compound; symmetry; system; functional; result
orthorhombic ordered GaP0.2As0.8; #44; biaxially strained by +3% in the (001) plane, cell otherwise fixed; PBEsol; "strain energy 18.39 meV/atom; mean biaxial stress (tension positive) 4.312 GPa"
tetragonal AlBaLaO4; #107; -; r2SCAN; "ρ 6.426 g/cc; mean nearest-neighbour distance 2.129 Å; length of lattice vector a 3.849 Å; lattice parameter c 12.81 Å; ⟨d_NN⟩ (Al site, 5-fold coordination) 1.939 Å"